First-principles data

| formula | space group | theory | largest site-resolved magnetic moment [μB] | net magnetization [T] | energy of the lowest non-ferromagnetic order relative to the ferromagnetic state [meV per magnetic atom] |
|---|---|---|---|---|---|
| monoclinic Cs3FeI3Br2F | Pc | HSE06 | 3.74 | 0.00 | -4 |